Computed values

gas-phase ligand exchange WH2Cp2 + AlCl3 → WHCp2Cl + AlHCl2 | ωB97X-D3(BJ) | W-Cl distance (new bond in the first product): 2.45 Å | W-Cl Mayer bond order (new bond in the first product): 0.83 | Hirshfeld charge on the W in the first product: 0.27 e | Al-H distance (new bond in the second product): 1.56 Å | Al-H Mayer bond order (new bond in the second product): 0.96 | Hirshfeld charge on the Al in the second product: 0.54 e
the transition state of the gas-phase ligand exchange WOCl4 + Si2H6 → WH(O)Cl3 + SiH3SiH2Cl, singlet path | ωB97X-D3(BJ) | W-Cl distance (breaking bond): 2.58 Å | W-Cl Mayer bond order (breaking bond): 0.50 | Si-H distance (breaking bond): 1.69 Å | Si-H Mayer bond order (breaking bond): 0.38 | W-H distance (forming bond): 1.79 Å | W-H Mayer bond order (forming bond): 0.50
the product complex of the gas-phase abstraction WOCl4 + SiH3 → WOCl3 + SiH3Cl, doublet | ωB97X-D3(BJ) | W-Cl distance (bond that the reaction breaks): 2.61 Å | W-Cl Mayer bond order (bond that the reaction breaks): 0.35 | Si-Cl distance (bond that the reaction forms): 2.12 Å | Si-Cl Mayer bond order (bond that the reaction forms): 0.92
transition state for gas-phase ligand exchange between WCl5 and SiH(CH3)3 to give WHCl4 and SiCl(CH3)3, doublet path | ωB97X-D3(BJ) | W-Cl distance (breaking bond): 2.46 Å | W-Cl Mayer bond order (breaking bond): 0.61 | Si-H distance (breaking bond): 1.80 Å | Si-H Mayer bond order (breaking bond): 0.27 | W-H distance (forming bond): 1.74 Å | W-H Mayer bond order (forming bond): 0.61
ligand-exchange pathway from WOCl4 + Al(C2H5)3 to WO(C2H5)Cl3 + Al(C2H5)2Cl in the gas phase | ωB97X-D3(BJ) | W-Cl distance (reacting bond in the first reactant): 2.28 Å | W-Cl Mayer bond order (reacting bond in the first reactant): 1.10 | Hirshfeld charge on the W in the first reactant: 0.69 e | Al-C distance (reacting bond in the second reactant): 1.96 Å | Al-C Mayer bond order (reacting bond in the second reactant): 1.03 | Hirshfeld charge on the Al in the second reactant: 0.57 e
gaseous WCl2Br3⁻, triplet, anion of: tribromodichlorotungsten | ωB97X-D3(BJ) | W-Cl distance (center to ligand): 2.277 Å | shortest W-Br distance (center to ligand): 2.422 Å | longest W-Br distance (center to ligand): 2.530 Å | smallest Br-W-Br angle: 90 degrees | largest Br-W-Br angle: 179 degrees | smallest Br-W-Cl angle: 90 degrees
transition state for gas-phase ligand exchange between WCl6 and AlI3 to give WCl5I and AlClI2, singlet path | ωB97X-D3(BJ) | W-Cl distance (breaking bond): 2.55 Å | W-Cl Mayer bond order (breaking bond): 0.58 | Al-I distance (breaking bond): 2.48 Å | Al-I Mayer bond order (breaking bond): 0.99 | W-I distance (forming bond): 3.73 Å | W-I Mayer bond order (forming bond): 0.29
gaseous WCl | PBE0-D3(BJ) | W-Cl distance (centre to ligand): 2.264 Å | intrinsic atomic orbital charge on the central W: 0.42 e | Bader charge on the central W: 0.60 e
gaseous WCl5(NCO) | PBE0-D3(BJ) | W-Cl distance (centre to ligand): 2.284 Å | W-N distance (centre to ligand): 1.925 Å | intrinsic atomic orbital charge on the central W: 1.43 e | Bader charge on the central W: 2.71 e
gaseous WCl4(NH2)2 | PBE0-D3(BJ) | W-Cl distance (centre to ligand): 2.307 Å | W-N distance (centre to ligand): 1.957 Å | intrinsic atomic orbital charge on the central W: 1.48 e | Bader charge on the central W: 2.68 e
ligand-exchange pathway from WOCl4 + Al(CH3)3 to WO(CH3)Cl3 + Al(CH3)2Cl in the gas phase | ωB97X-D3(BJ) | W-Cl distance (reacting bond in the first reactant): 2.28 Å | W-Cl Mayer bond order (reacting bond in the first reactant): 1.10 | Hirshfeld charge on the W in the first reactant: 0.69 e | Al-C distance (reacting bond in the second reactant): 1.96 Å | Al-C Mayer bond order (reacting bond in the second reactant): 1.05 | Hirshfeld charge on the Al in the second reactant: 0.59 e
formation of WCl5 and SiH3Cl from WCl6 and SiH3 via gas-phase abstraction | ωB97X-D3(BJ) | W-Cl distance (reacting bond in the first reactant): 2.27 Å | W-Cl Mayer bond order (reacting bond in the first reactant): 1.17 | Hirshfeld charge on the W in the first reactant: 0.57 e